crystal	symmetry	system	theory	near-Fermi-level density of states (DOS, window half-width ≈ 0.2 eV) [states/eV per atom]	spin polarization ratio near the Fermi energy [%]	highest spin moment of any atom [μ_B]
CaCo2Si2	I4/mmm, no. 139	constrained to the CaAg2Si2 lattice	HSE06 hybrid DFT	0.328	4.58	1.757